First-principles data

HSE06, as a correction to r²SCAN+rVV10 predicts that the (11-20) surface of CdAlSbTe [R3m] has a HSE06 ionization potential of 5.37 eV and a depth of the HSE06 conduction band minimum below the vacuum level of 3.59 eV.
HSE06 predicts that CuHgSeCl [#55] has a computed bandgap of 1.57 eV.
DD-r²SCANH with spin-orbit coupling predicts that LaZn3As3 [Pnma] has a computed bandgap of 0.49 eV.
BEEF-vdW, on RPBE's structures predicts that a (111)-oriented surface of W2Co21B6 [#225] has an O adsorption energy (BEEF-vdW) of -1.04 eV.
r²SCAN, against HSE06's band edges gives an Y atom occupying a Zr lattice site in monoclinic zirconium dioxide a donor transition level below the conduction band minimum of 4.43 eV, an acceptor energy level EA measured from the top of the valence band of 0.77 eV and a deepest defect transition level, from the nearer of the VBM and CBM of 0.77 eV.
r2SCAN gives La2SiO4Se [Pbcm] a ΔHf of -3.34 eV/atom.
G₀W₀@r²SCAN (with r²SCAN's spin-orbit coupling added) predicts that Hg2CdI6 [C2/c] has a computed Eg^dir (G0W0+SOC) of 2.85 eV and a computed offset of the smallest direct gap above the band gap in G0W0 with SOC of 0.00 eV.
r²SCAN+rVV10 gives K3BiSe3 [#198] a volumetric mass density of 4.12 g/cm^3, an E_hull (compound itself excluded from the hull) of -43 meV/atom and a cohesive energy per atom of 3.04 eV/atom.
r²SCAN+rVV10 gives interstitial F in ordered Mg0.8Cd0.2Te [#156] a relaxation volume of one F interstitial of -1.5 Å3 and a change in the cell's net magnetic moment due to a single fluorine interstitial of 0.00 Bohr magnetons.
r2SCAN gives the neutral Be vacancy in B2 PdBe (Be-rich chemical potentials) a ΔEf of 0.67 eV.
HSE06 gives Ga2GeS [#122] (carriers: electrons) a min[E_CB2(k) − E_CB1(k)] for k near the CBM (HSE06, up to 5 eV) of 0.63 eV.
a search for surface states (r²SCAN+rVV10) gives BaCdPF [#129] a computed extent of unoccupied surface states into the band gap of 0.00 eV, a computed in-gap extent of occupied surface states above the bulk VBM of 0.15 eV and a computed total extent of surface states into the band gap of 0.15 eV.
r2SCAN predicts that Li4CoH5 [#87] has a computed bandgap of 1.15 eV.
r2SCAN predicts that the (110) surface of Ta2Nb2Pd [I4/mmm] has an E_vac − EF of 4.44 eV.
r2SCAN gives Al31TaO48 [#146] a G of 141 GPa and a Young's modulus (Y) of 356 GPa.
PBEsol predicts that the (110) surface of Pd6B [C2/c] has an E_vac − EF of 4.68 eV.
RPBE gives a (102)-oriented surface of CuCd2GaSe4 [#121] (remark: relaxed again to a volume 9% larger than its try's) a DFT (RPBE) adsorption energy for C* of 4.54 eV.
r2SCAN gives a (210)-oriented surface of YRhGa [#62] an E_vac − EF of 3.62 eV.
r2SCAN gives Sc7TaMo12O48 [P1] (remark: the magnetic order is undecided) a net magnetic moment μ of 0.03 μB per atom.
r²SCANh gives Al15C8SbS8 [#5] a volume of 15.5 Å³/atom.
r²SCAN+rVV10 gives Eu7Er8VTe16 [#166] a G of 31 GPa and a Young's modulus (Y) of 77 GPa.
HSE06 predicts that In4Sn3O12 [#2] has a net magnetic moment μ of 0.00 μB per atom.
LDA predicts that Zr2InN [P63/mmc] has a volume of 16.6 Å³/atom.
r²SCAN+rVV10 predicts that Ge3Se4 [#2] has a ΔHf of -0.18 eV/atom.
r²SCAN+rVV10 predicts that AgSn2Te3 [#71] has a volume of 28.6 Å³/atom.
r²SCAN+D4 gives Bi4SiSe7 [P-3m1] a G of 21 GPa and a Young's modulus (Y) of 53 GPa.
r2SCAN predicts that a (100)-oriented surface of Ga16Ge8TeS7 [#82] has an E_surf of 0.64 J/m^2.
QSGW gives beta-tin monoselenide a computed bandgap of 0.80 eV. Experimentally, SnSe (orthorhombic distorted rock salt) has a band gap of 0.9 eV (300 K, indirect).
the study of doping limits (r²SCAN, against HSE06's band edges) gives AgCuInGaTe4 [#82] an n-type doping limit below the conduction band minimum of 0.30 eV, a p-type dopability limit above the valence band edge of -0.24 eV and a min(n-type doping limit below CBM, p-type doping limit above VBM) of -0.24 eV.
r2SCAN predicts that the neutral N vacancy in Y3InN2 [#194] has a ΔM_tot per vacancy of 0.00 Bohr magnetons.
r2SCAN predicts that Pd5CdP [#123] has a net magnetic moment μ of 0.00 μB per atom.
r²SCAN+rVV10 predicts that uzonite (tetraarsenic pentasulfide) has a volumetric mass density of 3.36 g/cm^3, an E_hull (compound itself excluded from the hull) of 9 meV/atom and a cohesive energy per atom of 3.23 eV/atom. Experimentally, As4S5 (P21/m) has a density of 3.41 g/cm³ (uzonite, from X-ray cell).